Simulation summary

Q: What does r²SCAN+rVV10 give for a WSSe/MoSSe van der Waals heterostructure?
A: The E_bind is 17.8 meV/Å^2, the vdW gap width is 3.58 angstrom and the interface dipole energy is -0.0220 eV.

Task: estimate the r²SCAN+rVV10 result for PtSe2 on Cu2WS4.
Answer: E_bind 13.7 meV/Å^2, vdW gap width 3.27 angstrom and interface dipole energy -0.00142 eV

Task: estimate the r²SCAN+rVV10 result for a CdBr2/WS2 van der Waals heterostructure.
Answer: E_bind 13.0 meV/Å^2, vdW gap width 3.51 angstrom and interface dipole energy -0.0479 eV

Task: estimate the r²SCAN+rVV10 result for an InOBr/MoTe2 van der Waals heterostructure.
Answer: E_bind 12.5 meV/Å^2, vdW gap width 3.68 angstrom and interface dipole energy 0.0210 eV

Task: estimate the r²SCAN+rVV10 result for HfSSe on MoS2.
Answer: E_bind 15.8 meV/Å^2, vdW gap width 3.42 angstrom and interface dipole energy 0.00183 eV

Task: estimate the r²SCAN+rVV10 result for a LaOCl/MoTeSe van der Waals heterostructure.
Answer: E_bind 13.1 meV/Å^2, vdW gap width 3.40 angstrom and interface dipole energy -0.0941 eV

Task: estimate the r²SCAN+rVV10 result for a WSe2/BiTeI van der Waals heterostructure.
Answer: E_bind 13.4 meV/Å^2, vdW gap width 3.63 angstrom and interface dipole energy -0.0139 eV

Q: What does r²SCAN+rVV10 give for a WSe2/WSSe van der Waals heterostructure?
A: The E_bind is 17.7 meV/Å^2, the vdW gap width is 3.55 angstrom and the interface dipole energy is 0.00722 eV.